Computed values

orthorhombic TiCrO4 (Cmmm), (010)-oriented surface, d_slab = 6.5 Å; GGA-PBE; density of states within about 0.2 eV of the Fermi level 0.331 states/eV per atom; spin polarisation near the Fermi level 100 %; largest spin moment on one atom 1.978 μB
Ti2IrNiGe2 (Pmn21), (100) surface, 3.9 Å film; GGA-PBE; density of states within about 0.2 eV of the Fermi level 0.921 states/eV per atom
tetragonal FeMn (P4/mmm), (101)-oriented surface, d_slab = 7.9 Å; GGA-PBEsol (remark: doubtful); density of states within about 0.2 eV of the Fermi level 1.401 states/eV per atom
orthorhombic Cu3Al (Pmmn); GGA-PBE; density of states within about 0.2 eV of the Fermi level 0.333 states/eV per atom
rutile CrO2 (P42/mnm); GGA-PBE; density of states within about 0.2 eV of the Fermi level 0.241 states/eV per atom; spin polarisation near the Fermi level 100 %; largest spin moment on one atom 2.108 μB
hexagonal GeSb2Te4, (10-11)-oriented surface, d_slab = 7.5 Å; GGA-PBE (remark: doubtful); density of states within about 0.2 eV of the Fermi level 0.639 states/eV per atom
tetragonal CuSnO2 (P4mm), isolated sheet, 3 monolayers; r2SCAN+D3(BJ) (remark: doubtful); density of states within about 0.2 eV of the Fermi level 0.224 states/eV per atom
rhombohedral In2PAs (R-3m), (11-20)-oriented surface, d_slab = 7.8 Å; GGA-PBEsol; density of states within about 0.2 eV of the Fermi level 0.459 states/eV per atom
Ru2Al3, (001) film, about 7 Å thick, with Cu for the outermost Al; PW91; density of states within about 0.2 eV of the Fermi level 1.081 states/eV per atom
orthorhombic HfTa3 (Cmmm), (010)-oriented surface, d_slab = 4.7 Å; GGA-PBE; density of states within about 0.2 eV of the Fermi level 1.764 states/eV per atom
Ir2P, (111)-oriented slab, roughly 10 angstroms thick; revPBE; density of states within about 0.2 eV of the Fermi level 0.344 states/eV per atom
hexagonal ThRh2 (P6_3/mmc), (10-10)-oriented surface, d_slab = 4.0 Å; r²SCAN; density of states within about 0.2 eV of the Fermi level 0.966 states/eV per atom
rhombohedral CoNiSi4 (R-3m), (11-20)-oriented surface, d_slab = 5.7 Å; GGA-PBEsol (remark: doubtful); density of states within about 0.2 eV of the Fermi level 0.593 states/eV per atom
BaCa (Pm-3m), (110) surface, 19.6 Å film; WC; density of states within about 0.2 eV of the Fermi level 1.351 states/eV per atom
tetragonal TaNiAl2 (I-4m2), (100)-oriented surface, d_slab = 5.6 Å; LDA; density of states within about 0.2 eV of the Fermi level 0.710 states/eV per atom
InSb (Pmmn), (010) surface, 6.1 Å film; LDA; density of states within about 0.2 eV of the Fermi level 0.625 states/eV per atom
monoclinic Nb2Se3 (P2_1/m); LDA; density of states within about 0.2 eV of the Fermi level 0.498 states/eV per atom
TaNbAsP (Imm2), (100) surface, 10.1 Å film; GGA-PBE; density of states within about 0.2 eV of the Fermi level 0.476 states/eV per atom
CoNiCu, (100)-oriented slab, t_film ≈ 12 Å, surface ∥ parent {0001}_hex, Ru replacing the outermost Co; r²SCAN; density of states within about 0.2 eV of the Fermi level 0.737 states/eV per atom; spin polarisation near the Fermi level -46.55 %; largest spin moment on one atom 1.942 μB
Ti5Nb (Cm), (010) surface, 5.7 Å film; GGA-PBE; density of states within about 0.2 eV of the Fermi level 1.649 states/eV per atom
E-phase TiNiSi, (010)-oriented surface, d_slab = 7.3 Å; r²SCAN; density of states within about 0.2 eV of the Fermi level 0.908 states/eV per atom
orthorhombic HfTiN (Cmmm), (010)-oriented surface, d_slab = 11.3 Å; GGA-PBE; density of states within about 0.2 eV of the Fermi level 0.848 states/eV per atom
hexagonal TiS (P-6m2), (11-20)-oriented surface, d_slab = 8.2 Å; optB88-vdW; density of states within about 0.2 eV of the Fermi level 0.832 states/eV per atom
tetragonal LiCoAs (P4/nmm), (001)-oriented surface, d_slab = 18.2 Å; r²SCAN; density of states within about 0.2 eV of the Fermi level 0.711 states/eV per atom